Simulation summary

Calculations on a gain peak (mostly the O-H stretch of hydrogen-bonded OH bonded to Si) in the infrared difference spectrum (after less before, reacting groups only, field normal to the surface, 20 cm-1 line width) of the step O-HfCl3* + O → O-HfOCl2* + Cl (earlier: HfCl4 binds at O-H and loses Cl as HCl) on α-cristobalite SiO2(101) slab bearing 4.9 single silanols (≡Si-OH) per square nanometer of surface (A_cell = 1.6 nm²) with r2SCAN+rVV10 (remark: not checked against measurements; the product may have lower forms) yield an increase in IIR per cell, reported as one line of the same peak amplitude of 250 km/mol.
With PBE0-D3(BJ)/SMD//B3LYP-D4, we obtain for the aqueous cleavage of the Si-O bond of Si(OH)3-OAs(OH)2 (a cluster model of arsenic-doped oxide) by HF with HCl (3 additional explicit water molecules, 1 M preassociated etchant, associative pathway) (remark: this method missed its lab check; in ωB97M-V/SMD it lies below a neighboring minimum, so is no barrier from that side) a ΔG of TS2 vs. separated reactants (H transfer, 25 °C) of 31.7 kJ/mol and a Gibbs free energy change at 25 °C from the isolated reactants to the third transition state (transfer of hydrogen) of 34.2 kJ/mol.
Calculations on the reaction MoO(acac)2(OH)* + H* → MoO(acac)2* + H2O* on Mo(111) (acac: acetylacetonate) with rev-vdW-DF2 (remark: this method missed its lab check; close to its periodic image, so may depend on the cell's size; the barrier may be far too high, as the path may not begin at the reactant's lowest pose; only an estimate, as no saddle converged) yield an ETS − EIS, with the reactants adsorbed separately as the initial state of 2.79 eV.
Calculations on Al on Zn's site next to Cu on Zn's site in wurtzite ZnO [P63mc] (charge 0, C1 symmetry, local vibrational mode: the 5th highest of 7, in a phonon gap) with DFT (r2SCAN) (remark: the structure may be metastable in r2SCAN) yield a fraction of the mode's kinetic energy on one O atom 1.75 Å from the defect Al atom of 0.25, a kinetic energy distribution (KED) fraction for the Al atom in the defect of 0.15, a fraction of the mode's kinetic energy on one O atom 1.79 Å from the defect Al atom of 0.13, a proportion of the vibrational mode's kinetic energy carried by an O neighbour 1.80 Å away from the Al of the defect (greater share of 2 such neighbours) of 0.07, a mode KE fraction on one nearby Zn of 0.06 and a proportion of the vibrational mode's kinetic energy carried by an O neighbour 1.80 Å away from the Al of the defect (lesser share of 2 such neighbours) of 0.03.
With r2SCAN on r2SCAN+rVV10 geometries, we obtain for a surface O atom (bonded to 2 Al, and to Al of the adsorbate; level with the adsorbate-free surface's top heavy atom; one of 2 alike) beside the adsorbed product of the step O-H* + O-AlEt2* → (O)2AlEt* + C2H6 (earlier: AlEt3 monomer binds at O-H and loses Et as C2H6) on hydroxylated α-Al2O3(0001) slab carrying 15.3 bridging OH groups per square nanometer of surface (0.73 nm⁻² coverage) (remark: the product may have lower forms) an O Bader charge (ground state) of -1.65 e, a final-state partial charge on O from Bader analysis, including the charge of the core hole of -0.93 e and a spread of initial-state O 1s binding-energy shifts over like sites (maximum minus minimum) of 0.13 eV.
Calculations on interstitial O near the interface of SiO2 on Si0.75Ge0.25(001) strained to Si (1.8 Å into the Si0.75Ge0.25 from interface 1, bonded to 2 Si at charge 0, bonded to 2 Si at charge -2) with hybrid DFT (HSE06) (remark: one site in one model; one charge is only metastable; the defect moves or rebonds away from this site; its depth differs with its charge; this method missed its lab check; includes rebonding) yield a configuration coordinate displacement ΔQ for the 0/-2 transition of 10.7 amu^½ Å.
With RPBE on r2SCAN geometries, we obtain for Ca dissolved in RhAl [Pm-3m] (Δμi ≤ 0 and vacancy E_f ≥ 0 as the only bounds on the rich limits, no limits from other compounds) (remark: the same calculation in r2SCAN missed its lab check; may not be converged with the cell's size; this route is in doubt) an equilibrium Ea for Rh-vacancy-assisted diffusion from the ground-state site, Rh-rich of 8.20 eV and an equilibrium Ea for Rh-vacancy-assisted diffusion from the ground-state site, Al-rich of 3.44 eV.
Calculations on the reactant-side complex (gas-phase ligand exchange, RhCl(CO)2 + BBr3 → RhBr(CO)2 + BBr2Cl) (calculated as a singlet) with PW6B95-D3(BJ)//ωB97X-D3(BJ) (remark: not checked against measurements) yield a relative enthalpy at 298 K (vs. separated reactants) of -71.2 kJ/mol.
Calculations on an ordered alloy with tin at a site fraction x = 1/16 on the ruthenium sublattice of Ru [P6_3/mmc] (neutral Ru15Sn supercell, space group P-6m2) with DFT (r2SCAN) (remark: good to about 1 Å³) yield a solute-induced change in volume ΔV per atom of tin, referenced to the pure matrix of 6.2 Å3.
With r2SCAN on r2SCAN+rVV10 geometries, we obtain for an N atom (in NH2; bonded to 2 H, and to 2 Rh of the surface) of the adsorbed product of the step NH3 → NH2* + H* (NH3 dissociates at a bond to H) on bare Rh(111) (coverage 1.01 per nm²) (remark: the product may have lower forms) a N Bader charge (ground state) of -1.07 e, a final-state partial charge on N from Bader analysis, including the charge of the core hole of -1.23 e and a Bader electrons gained by the adsorbate upon core-hole creation (overestimates the charge transfer) of 0.68.
With r2SCAN + Landauer transport, we obtain for Mn at the Σ9 (114)[1-10] symmetric tilt grain boundary in fcc Ir (substituting for Ir, 3.19 solute atoms per nm²) (remark: this method missed its lab check on pure metals' clean boundaries; a lower structure may exist; what a magnetic solute adds depends strongly on the functional; may not be converged) a spin-up specific resistance of 1.30 fΩ m² and a spin-down RA product of 1.33 fΩ m².
With HSE06 at r2SCAN's lattice, we obtain for C on Si's site next to interstitial H in zinc-blende SiGe [F-43m] (an ordered alloy, charge 0, C3v symmetry, local vibrational mode: the 3rd highest of 4, 2-fold degenerate) a harmonic frequency calculated in the 64-atom host supercell with one k-point of 579 1/cm.
Calculations on the recoil ejection of AlF from the surface of pristine Al(110) after an uptake of 6.7 F atoms nm⁻² (outward normal recoil on the AlF moiety as a whole, bridging ligands shared with neighbours included, surface coordination 7 Al-Al/1 F-Al, Al 3.85 Å down from the highest atom, 0.90 nm² surface cell, 0 K, 4.446 eV, one trajectory) with r2SCAN molecular dynamics yield a force on AlF at 13.79 fs (positive back toward the surface) of 2.49 eV/Å, a force on AlF at 26.03 fs (positive back toward the surface) of 3.08 eV/Å, a force on AlF at 47 fs (positive back toward the surface) of 1.93 eV/Å, a force on AlF at 79.69 fs (positive back toward the surface) of 0.83 eV/Å, a force on AlF at 128.72 fs (positive back toward the surface) of -0.25 eV/Å and a force on AlF at 171.22 fs (positive back toward the surface) of 0.29 eV/Å.
Calculations on a C atom (bonded to H, 2 C and Hf; one of 5 alike) of intact adsorbed HfCp(NMe2)3 on bare Pt(111) (coverage 0.94 per nm²) with PBEsol ΔSCF on r2SCAN+rVV10 geometries (remark: not checked against measurements; the hole is probably overscreened in this small cell; a charge-transfer final state, so the main line may lie higher) yield a core-level C 1s binding-energy shift (relative to C bonded to H, 2 C and Hf in gaseous HfCp(NMe2)3, after adding the adsorbate-free surface's work function) of 0.99 eV.
Calculations on a substitutional nickel impurity at the arsenic site (Ni_As) in alpha-As2Se3 (4e Wyckoff site, 3 Se neighbours, mean distance 2.42 Å) with r2SCAN+rVV10 yield a d_min(Ni–Se), q = 0 of 2.34 angstrom, an off-center distance of the Ni dopant, charge state 0 of 0.33 angstrom, a d_min(Ni–Se), q = -1 of 2.37 angstrom, an off-center distance of the Ni dopant, charge state -1 of 0.35 angstrom, a d_min(Ni–Se), q = -3 of 2.30 angstrom and an off-center distance of the Ni dopant, charge state -3 of 1.24 angstrom.
Calculations on the reaction of SiBr3OCH3 with CH3OH to form SiBr2(OCH3)2 and HBr in the gas phase with transition-state theory with Eckart tunneling on PW6B95-D3(BJ)//ωB97X-D3(BJ) (remark: the same calculation in ωB97M-V missed its lab check on rates) yield a decadic logarithm of the reaction rate constant in cm³ per molecule per second at 100 °C in the high-pressure limit of -22.7, a decadic logarithm of the reaction rate constant in cm³ per molecule per second at 200 °C in the high-pressure limit of -21.1, a decadic logarithm of the reaction rate constant in cm³ per molecule per second at 300 °C in the high-pressure limit of -20.1 and a decadic logarithm of the reaction rate constant in cm³ per molecule per second at 400 °C in the high-pressure limit of -19.3.
With DFT (r2SCAN), we obtain for mode I cleavage on (01-12) in LiTaO3 [R3c] (isostructural with LiNbO3, split between atomic planes initially 1.03 Å apart, exposing Li on one face and O on the opposite face) a bonds cut per unit area of the cleavage plane of 28.5 per nm² and a longitudinal elastic constant normal to the plane of 282 GPa.
With r2SCAN+rVV10, we obtain for HF-covered rutile SnO2(110) (4.7 HF/nm², initially bare) (A = 1.29 nm² per surface cell) (remark: sensitive to the slab's thickness) a mean atoms-in-molecules (AIM) charge by Bader partitioning for added H with O coordination number 1 of 0.66 e and a mean H-O bond length for added hydrogen bonded to 1 O of 0.992 angstrom.
With DFT (r2SCAN), we obtain for the strontium–vacancy complex (Sr_Zr–V_O) in m-ZrO2 (charge -2, on the O site with 3 Zr at 2.05 to 2.16 Å, atom: Zr with 6 O at 2.09 to 2.38 Å, 2.0 Å from the defect) (remark: the vacancy's electrons may be shared out unevenly) a net Bader charge on Zr in the ground state of 2.02 e and a change in Zr Bader charge relative to the perfect crystal of -0.64 e.
With LAK on r2SCAN geometries, we obtain for a Ga atom (bonded to 5 O; 3.56 Å from the defect) at interstitial H (charge +1; as a hydroxyl; nearest metals Ga at 2.3 Å, Ga at 2.6 Å, Ga at 2.7 Å, Ga at 2.7 Å and Ga at 2.9 Å) in non-crystalline Ga2O3 (remark: such values missed their lab check; a learned potential made the glass) a NQCC C_Q for Ga-71 of 12.5 MHz.
With HSE06 on r2SCAN geometries, we obtain for an O atom (bonded to 3 In at 2.11 Å) in amorphous In2O3 (defect-free, quenched sample 6) (remark: such values missed their lab check; a learned potential made the glass) a NQCC C_Q for ¹⁷O of 6.29 MHz.
Calculations on the reaction Ni* + 2 F* + 2 Hhfac(g) → Ni vacancy + Ni(hfac)2(g) + 2 HF(g) at a top Ni atom (originally bonded to 5 F) on NiF2(110) (1.20 nm² cell) with rev-vdW-DF2//r2SCAN+rVV10 (remark: r2SCAN+rVV10 missed its lab check on which materials etch; a structure isn't fully relaxed; another spin state is close in energy) yield an overall ΔE per removed atom of 1.88 eV.
Calculations on wurtzite Al0.75Sc0.25N with Ca on 4.17% of the cation sites and Si on 4.17% of the cation sites (stress-free, one quasi-random Al32Sc12Si2Ca2N48 cell, lowest unconstrained path found for polarization reversal in 48 formula units) with HSE06 on r2SCAN+rVV10 geometries yield a theoretical band gap (at the transition state) of 4.01 eV.
Calculations on cubic diamond (Fd-3m) with 3.12% substitution of C by In (dopant density 5.5×10²¹ cm⁻³) (periodic dopants in the neutral charge state, lattice vectors of the r2SCAN-relaxed undoped host, spin-orbit effects omitted) with TASK on r2SCAN geometries (remark: not checked against measurements; its carriers are neither clearly free nor bound; the valence band edge is ill-defined) yield a theoretical mean position of the second-lowest impurity band in the band gap with respect to the valence band top of 0.53 eV, a theoretical bottom of the second-lowest impurity band in the gap above the valence band edge of 0.16 eV, a theoretical maximum energy of the second-lowest defect band in the gap above the VBM of 1.48 eV, a band filling of the second-lowest impurity band inside the gap of 94 %, a localisation on In of the next-to-lowest impurity band in the gap of 26 % and a fraction on the neighbours of In of the second-lowest impurity band in the gap of 37 %.